Ti4Co7Ge6 (Im-3m), W substituting for Ge, 1 in 12 by optPBE-vdW -> electronic DOS in a window of about ±0.4 eV centered on the Fermi energy 0.669 states/eV per atom
anticotunnite magnesium silicide, Ga on the Si site (GaSi), 1 in 16 by r²SCAN+SOC -> electronic DOS in a window of about ±0.4 eV centered on the Fermi energy 0.206 states/eV per atom
orthorhombic AgAuSr (Pnma, no. 62) by SG4 (remark: doubtful) -> electronic DOS in a window of about ±0.4 eV centered on the Fermi energy 0.374 states/eV per atom
hexagonal Ga6Cu4Y (P-6m2, no. 187), Al on the Ga site (AlGa) (12-fold site), 1 in 18 by PBEsol -> electronic DOS in a window of about ±0.4 eV centered on the Fermi energy 0.318 states/eV per atom